{"formula": "TaRhCu4", "sg": "F-43m", "xc": "hybrid DFT (HSE06)", "density of states within about 0.4 eV of the Fermi energy [states/eV per atom]": 0.219, "arithmetic mean of the Voigt and Reuss shear moduli [GPa]": 73.08, "aggregate Young's modulus Y (VRH) [GPa]": 195.5, "single-crystal elastic constant C11 [GPa]": 330.0, "single-crystal elastic constant C12 [GPa]": 135.9, "single-crystal elastic constant C44 [GPa]": 60.37}
{"formula": "Mg2La3Pt2AuIn", "sg": "Amm2", "case": "(010) slab, film 6.6 angstroms in thickness", "xc": "AM05", "density of states within about 0.2 eV of the Fermi energy [states/eV per atom]": 0.754}